Compound & Symmetry & System & Theory & Remark & Result & expt. \\
\hline
NbO4P & C2/c & - & DFT-PBEsol & - & wavenumber of the lowest-lying optical phonon at the Brillouin zone centre (negative if imaginary) -42.93 cm⁻¹; ε_∞ (isotropic average) 5.519; strong-absorption onset (α = 10 μm⁻¹) 2.341 eV; power reflection coefficient at 589 nm 24.23 %; n at 589 nm 2.925; imaginary part of the refractive index at 589 nm 0.188 & - \\
ordered PtSi0.25Ge0.75 & Pmm2 & - & DFT-r2SCAN & - & crystallographic density D_x 10.67 g/cm³; mean distance to the closest neighbouring atom 2.447 angstrom; lattice constant a 2.812 angstrom; lattice parameter b 4.006 angstrom; cell length c 14.18 angstrom; ⟨d⟩ from the Pt site to its 4 NNs 2.537 angstrom & - \\
Al3BaCu6Eu2 & C2/m & ε_biax = +2.4% in the (010) plane & DFT-PBEsol & doubtful & E_strain 8.433 meV per atom & - \\
BiSb5Te9 & P3m1 & - & PET-OMAD-S+D3(BJ) (machine-learned potential) & - & elastic stiffness c44 39.03 GPa; ν_VRH 0.310 & - \\
Zr6RuCd2 & P-62m & - & DFT-r2SCAN & - & D(E) averaged from about 0.2 eV below to about 0.2 eV above E_F 1.096 states/eV per atom; G_Hill 33.06 GPa; E_Hill 89.22 GPa; elastic stiffness c11 145.1 GPa; elastic stiffness c12 80.48 GPa; elastic stiffness c13 76.43 GPa & - \\
Be2Hg2MgTe5 & Imm2 & - & DFT-r2SCAN & - & average electron effective mass 0.13 m₀ & - \\
GeSi2TaW2 & Amm2 & under 15 GPa pressure & DFT-r2SCAN & - & D(E) averaged from about 0.2 eV below to about 0.2 eV above E_F 0.522 states/eV per atom & - \\
AgPt2S4 & P2/m & - & DFT-r2SCAN & - & average volume per atom 19.5 Å³ per atom & - \\
Y4RuNi3 & I4/mmm & -0.75% biaxial strain in the (001) plane & DFT-PBEsol & - & calculated VBM–CBM gap 0.00 eV & - \\
BiInS2 & R-3m & - & WC & - & formation energy per atom -0.46 eV per atom & - \\
PdPtSn2S6 & Cm & - & r2SCAN+rVV10 & - & ⟨d⟩ from the Sn site to its 4 NNs 2.412 angstrom & - \\
InSr & Pm-3m & - & RPA@r2SCAN & - & energy relative to the R-3m phase -107.0 meV per atom & - \\
Be2F3I & Cm & - & r2SCAN+D3(BJ) & - & average volume per atom 18.7 Å³ per atom & - \\
BiHRbY & R3m & in the RbInBiH lattice & DFT-PBEsol & doubtful & average electron effective mass 1.91 m₀ & - \\
GaO4V & Cmmm & - & DFT-PBEsol & - & wavenumber of the lowest-lying optical phonon at the Brillouin zone centre (negative if imaginary) -378.3 cm⁻¹ & - \\
AgInSe2 & P42/m & uniaxial strain ∥ [100]: +0.5% & DD-r2SCANH & - & calculated minimum direct energy gap 4.343 eV & unstrained AgInSe2 (chalcopyrite, I-42d): band gap = 1.24 eV \\
B6CrV2 & P6/mmm & - & DFT-PBEsol & - & D(E) averaged from about 0.2 eV below to about 0.2 eV above E_F 0.470 states/eV per atom; DOS spin polarization near E_F 8.79 %; largest single-site spin moment (m_max) 0.930 μ_B & - \\
CoFeIn & P3m1 & - & PBEsol+DMFT & - & highest long-lived on-site d-electron moment in the paramagnetic (PM) phase 2.524 μ_B; largest instantaneous d-shell magnetic moment 2.737 μ_B & - \\
Sc3InAlN5 & R3m & - & LAK & doubtful: it includes the strain energy of another functional's geometry & formation energy per atom -1.44 eV per atom & - \\
BaSiZn2 & R3m & - & DFT-HSE06 & - & elastic stiffness c13 19.27 GPa; elastic stiffness c33 66.28 GPa; elastic stiffness c44 30.46 GPa; ν_VRH 0.222; polycrystalline longitudinal elastic wave velocity v_l 3.933 km/s; transverse sound velocity v_t of the polycrystalline aggregate 2.350 km/s & - \\
Cd2Hg2ZnSe5 & I-4m2 & - & DFT (LDA) & doubtful: it includes the strain energy of another functional's geometry & formation energy per atom -0.39 eV per atom & - \\
C3H3BrN2O3 & P21/m & ε_biax = -0.5% in the (001) plane & HSE06+D3 & - & lattice constant a 6.797 angstrom; lattice parameter b 6.359 angstrom; cell length c 7.050 angstrom; crystallographic density D_x 2.217 g/cm³; mean distance to the closest neighbouring atom 1.270 angstrom; shortest bond length from N to its first coordination sphere 1.221 angstrom & - \\
Sc5BiTe4 & Immm & - & DFT-HSE06 & - & average volume per atom 25.4 Å³ per atom & - \\
I6K2Sn & Fm-3m & - & r2SCAN+D3(BJ) & doubtful: it includes the strain energy of another functional's geometry & formation energy per atom -1.21 eV per atom & - \\
La4OTl2 & I4/mmm & - & DFT-PBEsol & - & average volume per atom 28.7 Å³ per atom & - \\
Fe6In2N & P4/mmm & - & DFT-PBEsol & doubtful & crystallographic density D_x 8.970 g/cm³ & - \\
NbCu2 & Immm & - & DFT-r2SCAN & - & formation energy per atom 0.11 eV per atom & - \\
CdS3Sn2 & I4/mmm & I4mm ordering & r2SCAN+D3(BJ) & - & average volume per atom 23.1 Å³ per atom & - \\
Ba2NbO6Ti & P4/mmm & +1.12% shear, axes [100] and [001] & DFT-r2SCAN & - & mean distance to the closest neighbouring atom 2.179 angstrom; shortest bond length from O to its first coordination sphere 2.023 angstrom; first-shell O bond distance (max.) 2.027 angstrom & - \\
ordered Ge0.75Si0.25C & Pm & - & DFT-HSE06 & - & D(E) averaged from about 0.2 eV below to about 0.2 eV above E_F 0.155 states/eV per atom & - \\
Al2C3Ti5 MAX phase & - & +2% biaxial (11-20) strain at constant perpendicular cell length & optB88-vdW & - & calculated VBM–CBM gap 0.00 eV & - \\
TiRh7 & Fm-3m & - & DFT (LDA) & doubtful: the k-mesh, or the interpolation on it, may be too coarse & D(E) averaged from about 0.2 eV below to about 0.2 eV above E_F 0.879 states/eV per atom & - \\